DFT results

CCSD(T)//ωB97X-D3(BJ) gives gaseous Cu(OMe)2 (name: dimethoxocopper) (remark: not checked against measurements) a vertical ionization energy of 9.02 eV, a vertical electron affinity of 2.44 eV, an adiabatic electron affinity of 2.68 eV and an anion vertical detachment energy of 3.22 eV. r2SCAN+rVV10 on r2SCAN geometries gives an extra Rb atom in organosilicate glass (SiCOH) with CH2 as a quarter of its bridges (Fermi level at mid-gap) (remark: not checked against measurements; the glass is a bond-switching model) a most stable charge state of 1 e. DD-RSH-CAM gives a substitutional N impurity at the O site (N_O) in PZT 50/50 (R3m) (Wyckoff site 9b, coordinated by 1 Zr, 1 Ti and 1 Pb at an average distance of 2.19 Å) a distance from the N atom to its nearest neighbour, O (charge +5) of 1.24 Å, a displacement of the N atom from the lattice site (charge +5) of 2.27 Å, a distance from the N atom to its nearest neighbour, O (charge +4) of 1.33 Å, a displacement of the N atom from the lattice site (charge +4) of 1.84 Å, a distance from the N atom to its nearest neighbour, Ti (charge -1) of 1.94 Å and a displacement of the N atom from the lattice site (charge -1) of 0.07 Å. ωB97M-V/C-PCM//B3LYP-D4 with no outer waters gives the aqueous equilibrium [Pd(H2O)4]²⁺ + C6H4N3⁻ ⇌ [Pd(C6H4N3)(H2O)3]⁺ + H2O (ligand, in any protonation state: benzotriazole) (remark: the same calculation in ωB97M-V/SMD missed its lab check) a log10 of the binding constant at 25 °C of 25.5. ωB97M-V/C-PCM//B3LYP-D4 gives the reaction of HF with Ge(OH)3–SnH3 (model compound for GeSn) that cleaves the Ge–Sn linkage in aqueous solution (1 M etchant, 3 more waters treated explicitly, associative channel) (remark: this method missed its lab check; the vibrations don't confirm a saddle) a Gibbs energy of the second transition state relative to the separated reactants (Ge-Sn breaks, 25 °C) of 126.5 kJ/mol. HSE06 predicts that a substitutional N impurity at the O site (N_O) in tetragonal rutile tin dioxide (charge +3, spin 1, about C1 symmetry, nucleus: Sn with 6 O at 1.96 to 2.30 Å, 3.15 Å from the atom with the most spin) (remark: this charge is never the stable one) has a net spin on the atom (in its Voronoi cell) of 0.008 electrons, a net s spin on the atom (in its PAW sphere) of 0.002 electrons, a net p spin on the atom (in its PAW sphere) of 0.004 electrons, a net d spin on the atom (in its PAW sphere) of 0.005 electrons and a net f spin on the atom (in its PAW sphere) of 0.001 electrons. DD-PBE0 on HSE06 geometries gives a substitutional N impurity at the O site (N_O) in hafnia (Pca21) (charge +2, spin 1/2, on the O site with 3 Hf at a mean 2.10 Å, about C1 symmetry, nucleus: Hf with 7 O at 2.08 to 2.28 Å, 3.08 Å from the atom with the most spin) (remark: the electron may be partly the host's own; the isotropic part lacks core polarization) an isotropic ¹⁷⁷Hf hyperfine coupling a of 22.0 MHz and an axial ¹⁷⁷Hf hyperfine coupling b (A∥ = a + 2b) of 2.49 MHz. ωB97M-V//r2SCAN+rVV10 predicts that B2H6 adsorbed on Si0.5Ge0.5(100)-(2×1) slab with one Cl adsorbed on each atom of the surface dimers (1.22 nm² supercell) (remark: not checked against measurements; one random arrangement of the alloy) has a molecular adsorption energy (negative if bound) of -0.21 eV. r2SCAN+rVV10 predicts that manganese cluster (n = 5) on a monolayer WSe2 support (without surface reaction) (remark: this method missed its lab check; the program warned about an electronic state; its magnetic state differs between methods) has an energy of the heaped or upright form less the flat-lying form of -0.51 eV. ωB97M-V//r2SCAN+rVV10 predicts that the ligand transfer F* + Hhfac → hfac* + HF, which hands hfac to a top Hf atom (originally bonded to 6 F) on HfOF2 (amorphous) (1.39 nm² surface cell) (remark: r2SCAN+rVV10 missed its lab check on barriers; a higher saddle may lie on the way; one site of one small amorphous model; the barrier may be largely the molecule's release from another site) has an activation barrier (from the adsorbed state) of 1.45 eV, a transition-state energy (relative to the separated reactants) of -0.36 eV, a reverse barrier (from the adsorbed products) of 0.30 eV and an overall barrier (largest rise from any state to a later one, desorption included) of 1.67 eV. detailed balance with unit sticking on r2SCAN+rVV10//rev-vdW-DF2 predicts that SiH3Cl* on the Ni-terminated δ-Ni2Si(100) surface (axes b < a < c) (remark: the same calculation in rev-vdW-DF2 missed its lab check on binding energies) has a log10 of the desorption rate constant in s⁻¹ (200 °C) of -5.4, a log10 of the desorption rate constant in s⁻¹ (300 °C) of -1.6 and a log10 of the desorption rate constant in s⁻¹ (400 °C) of 1.1. r2SCAN+rVV10 on rescaled PBEsol geometries predicts that the [1-10]-oriented step edge on the (110) face of ruthenium aluminide (Pm-3m) (non-reconstructed, one atomic layer in height) (remark: not checked against measurements; not converged with the slab's thickness or the k-mesh; not resolved from the numerical error) has a step-step repulsion coefficient A (in an energy per length of A/w² for terraces of width w) of 289 meV Å.